Computed values

crystal; case; functional; result
gaseous SiI4; name: silicon tetraiodide; ωB97M-V//ωB97X-D3(BJ); "I 5p character of the orbital vacated on vertical ionization 100 %; r.m.s. radius of the orbital that loses an electron on vertical ionisation 2.6 Å"
gaseous PbI3; name: lead triiodide; ωB97M-V//ωB97X-D3(BJ); "I 5p character of the orbital vacated on vertical ionization 65 %; Pb 6s character of the orbital vacated on vertical ionization 18 %; Pb 6p character of the orbital vacated on vertical ionization 15 %; r.m.s. radius of the orbital that loses an electron on vertical ionisation 2.7 Å"